HSE03 run on Sc6SiGeC2 [Fm-3m] finished: lowest q = 0 optical phonon frequency ν_opt (minus sign if imaginary) = 86.34 cm-1
GGA-PBEsol run on W4Mo [Fmmm], +1.6% uniaxial strain along [010] finished: lowest q = 0 optical phonon frequency ν_opt (minus sign if imaginary) = 81.17 cm-1